First-principles data

rev-vdW-DF2 predicts that Zn2/4H-SiC(0001):H (one H on each top-layer Si) (lowest form found, unreacted with the surface) (remark: the same calculation in r2SCAN+rVV10 missed its lab check) has an energy gain per atom on clustering of isolated adatoms (positive if clustering is favorable) of 0.02 eV, an energy to remove one atom from the cluster as an isolated adatom of 0.05 eV, an energy per metal atom referenced to the bulk phase of the metal of 0.99 eV and a cluster binding energy per atom with respect to atoms in vacuum (> 0 if bound) of 0.12 eV.
PBEsol predicts that Mo_2 on clean GaN(10-10) (lowest form found, unreacted with the surface) (remark: the same calculation in r2SCAN+rVV10 missed its lab check; the intact adatom is only metastable) has an energy gain per atom on clustering of isolated adatoms (positive if clustering is favorable) of 1.21 eV and an energy to remove one atom from the cluster as an isolated adatom of 2.42 eV.
rev-vdW-DF2 gives Nb_4/m-HfO2(-111) with 2.3 terminal OH/nm² and 2.3 bridging OH/nm² (lowest form found, unreacted with the surface) (remark: the same calculation in r2SCAN+rVV10 missed its lab check; rests on an intact structure that is metastable against reacting with the surface) an energy gain per atom on clustering of isolated adatoms (positive if clustering is favorable) of 2.02 eV, an energy per metal atom referenced to the bulk phase of the metal of 2.34 eV and an energy to split into supported clusters of 2 and 2 atoms of 2.73 eV.
r2SCAN+rVV10 predicts that a cluster of 4 Ni atoms on adsorbate-free Si(100) in the p(2×2) buckled-dimer reconstruction (lowest form found, unreacted with the surface) (remark: this method missed its lab check; may include a change of the surface itself; an atom lies within the surface; the lowest form lies wholly beneath the top layer; rests on an intact structure that is metastable against reacting with the surface; the flat form may be barely stable, or a saddle; the flat form isn't level) has an energy gain per atom on clustering of isolated adatoms (positive if clustering is favorable) of -0.49 eV.
r2SCAN+rVV10 gives a cluster of 6 tungsten atoms on the otherwise adsorbate-free (110) face of rutile TiO2 (lowest form found, unreacted with the surface) (remark: this method missed its lab check; rests on an intact structure that is metastable against reacting with the surface; depends on the slab's thickness) an energy gain per atom on clustering of isolated adatoms (positive if clustering is favorable) of 1.96 eV, an energy to split into supported clusters of 4 and 2 atoms of 3.62 eV and an energy to split into supported clusters of 3 and 3 atoms of 4.79 eV.
PBEsol gives Al_5/F-TiN(111) (full F layer on the next N sites) (lowest form found, unreacted with the surface) (remark: the same calculation in r2SCAN+rVV10 missed its lab check; the intact adatom is only metastable; a larger cell may hold a lower, longer shape; rests on an intact structure that is metastable against reacting with the surface; an idealized termination) an energy gain per atom on clustering of isolated adatoms (positive if clustering is favorable) of 0.79 eV and an energy to remove one atom from the cluster as an isolated adatom of 1.69 eV.
rev-vdW-DF2 predicts that Fe_2 on the α-cristobalite SiO2(101) surface, surface F concentration 4.9 nm⁻² (lowest form found, unreacted with the surface) (remark: the same calculation in r2SCAN+rVV10 missed its lab check; rests on an intact structure that is metastable against reacting with the surface; the flat form isn't level) has an energy gain per atom on clustering of isolated adatoms (positive if clustering is favorable) of 1.31 eV, an energy to remove one atom from the cluster as an isolated adatom of 2.62 eV, an energy per metal atom referenced to the bulk phase of the metal of 3.56 eV and a cluster binding energy per atom with respect to atoms in vacuum (> 0 if bound) of 1.47 eV.
PBEsol predicts that 5-atom rhenium cluster on the (111) surface of iridium (lowest form found, unreacted with the surface) (remark: the same calculation in r2SCAN+rVV10 missed its lab check) has an energy gain per atom on clustering of isolated adatoms (positive if clustering is favorable) of 1.04 eV, an energy to remove one atom from the cluster as an isolated adatom of 1.65 eV, an energy per metal atom referenced to the bulk phase of the metal of 1.43 eV, a cluster binding energy per atom with respect to atoms in vacuum (> 0 if bound) of 7.35 eV and an energy to split into supported clusters of 3 and 2 atoms of 2.08 eV.
r2SCAN+rVV10 gives Nb_2 on clean RuO2(110) (lowest form found, including any reaction with the surface) (remark: this method missed its lab check; it reacts with the surface, and a lower structure may well be missing; the slab's magnetism may be an artefact) an energy gain per atom on clustering of isolated adatoms (positive if clustering is favorable) of -0.27 eV, an energy per metal atom referenced to the bulk phase of the metal of -3.05 eV and a cluster binding energy per atom with respect to atoms in vacuum (> 0 if bound) of 9.81 eV.
PBEsol predicts that the Mn_4 cluster on Ru(0001) with a 1/4 ML (2×2) O overlayer in hcp hollow sites (lowest form found, unreacted with the surface) (remark: the same calculation in r2SCAN+rVV10 missed its lab check; a larger cell may hold a lower, longer shape; rests on an intact structure that is metastable against reacting with the surface) has an energy gain per atom on clustering of isolated adatoms (positive if clustering is favorable) of 0.40 eV, an energy to remove one atom from the cluster as an isolated adatom of 0.55 eV, a cluster binding energy per atom with respect to atoms in vacuum (> 0 if bound) of 3.89 eV and an energy to split into supported clusters of 2 and 2 atoms of 0.70 eV.
r2SCAN+rVV10 gives Ta_3 adsorbed on pristine β-Si3N4(0001) (lowest form found, unreacted with the surface) (remark: this method missed its lab check; the intact adatom is only metastable; rests on an intact structure that is metastable against reacting with the surface; the surface is metastable, as it has a lower form) an energy gain per atom on clustering of isolated adatoms (positive if clustering is favorable) of -0.67 eV.
PBEsol predicts that ZnO(10-10)-supported Rh_4 (clean surface, wurtzite phase) (lowest form found, unreacted with the surface) (remark: the same calculation in r2SCAN+rVV10 missed its lab check; the intact adatom is only metastable; its magnetic state differs between methods) has an energy gain per atom on clustering of isolated adatoms (positive if clustering is favorable) of 1.56 eV and an energy to remove one atom from the cluster as an isolated adatom of 2.19 eV.
RPBE gives Al_3 on clean TaC(100) (lowest form found, unreacted with the surface) (remark: the same calculation in r2SCAN+rVV10 missed its lab check) an energy gain per atom on clustering of isolated adatoms (positive if clustering is favorable) of 0.28 eV, an energy to remove one atom from the cluster as an isolated adatom of 0.30 eV, an energy per metal atom referenced to the bulk phase of the metal of 0.23 eV and a cluster binding energy per atom with respect to atoms in vacuum (> 0 if bound) of 2.93 eV.
PBEsol predicts that a 2-atom Sn cluster on a free monolayer of MoS2, with one top S in 16 missing (lowest form found, unreacted with the surface) (remark: the same calculation in r2SCAN+rVV10 missed its lab check; each separated part has a vacancy of its own; the flat form isn't level) has an energy gain per atom on clustering of isolated adatoms (positive if clustering is favorable) of -0.20 eV and an energy to remove one atom from the cluster as an isolated adatom of -0.40 eV.
HSE06+D3(BJ)//r2SCAN+rVV10 predicts that a 2-atom Co cluster on bare monoclinic ZrO2(-111) (lowest form found, unreacted with the surface) (remark: the same calculation in r2SCAN+rVV10 missed its lab check; rests on an intact structure that is metastable against reacting with the surface) has an energy gain per atom on clustering of isolated adatoms (positive if clustering is favorable) of 0.61 eV and an energy to remove one atom from the cluster as an isolated adatom of 1.21 eV.
rev-vdW-DF2 gives a 4-atom Bi cluster on bare MgO(100) (lowest form found, unreacted with the surface) (remark: the same calculation in r2SCAN+rVV10 missed its lab check) an energy gain per atom on clustering of isolated adatoms (positive if clustering is favorable) of 1.88 eV, an energy to remove one atom from the cluster as an isolated adatom of 2.96 eV, a cluster binding energy per atom with respect to atoms in vacuum (> 0 if bound) of 2.40 eV and an energy to split into supported clusters of 2 and 2 atoms of 2.64 eV.
PBEsol gives a Pt cluster with 6 atoms on θ-TaN(0001), the next N sites being fully occupied by NH (lowest form found, unreacted with the surface) (remark: the same calculation in r2SCAN+rVV10 missed its lab check; a larger cell may hold a lower, longer shape; rests on an intact structure that is metastable against reacting with the surface; an idealized termination) an energy gain per atom on clustering of isolated adatoms (positive if clustering is favorable) of 1.89 eV, an energy to remove one atom from the cluster as an isolated adatom of 2.20 eV, an energy per metal atom referenced to the bulk phase of the metal of 2.25 eV, an energy to split into supported clusters of 4 and 2 atoms of 3.02 eV and an energy to split into supported clusters of 3 and 3 atoms of 2.96 eV.
PBEsol gives 5-atom zinc cluster on the (111) surface of rhodium (lowest form found, unreacted with the surface) (remark: the same calculation in r2SCAN+rVV10 missed its lab check; a larger cell may hold a lower, longer shape) an energy gain per atom on clustering of isolated adatoms (positive if clustering is favorable) of 0.15 eV, an energy to remove one atom from the cluster as an isolated adatom of 0.32 eV, an energy per metal atom referenced to the bulk phase of the metal of -0.57 eV, a cluster binding energy per atom with respect to atoms in vacuum (> 0 if bound) of 2.15 eV and an energy to split into supported clusters of 3 and 2 atoms of 0.38 eV.
PBEsol gives Ni_2 on clean InP(110) (lowest form found, including any reaction with the surface) (remark: the same calculation in r2SCAN+rVV10 missed its lab check; an atom lies within the surface; includes the cost of raising sunken adatoms to the surface; it reacts with the surface, and a lower structure may well be missing) an energy gain per atom on clustering of isolated adatoms (positive if clustering is favorable) of 0.48 eV.
r2SCAN+rVV10 gives Bi_3 on W(110)-(2×1)-O (0.5 ML, threefold hollow sites) (lowest form found, unreacted with the surface) (remark: this method missed its lab check) an energy gain per atom on clustering of isolated adatoms (positive if clustering is favorable) of -0.04 eV, an energy to remove one atom from the cluster as an isolated adatom of -0.05 eV and a cluster binding energy per atom with respect to atoms in vacuum (> 0 if bound) of 2.96 eV.